Simulation summary

r2SCAN+D3(BJ)+SOC gives Cd3In4La4Mg4Zn [#215] an energy of mixing from MgLaZnIn and MgLaCdIn in the F-43m structure of -0.010 meV/atom.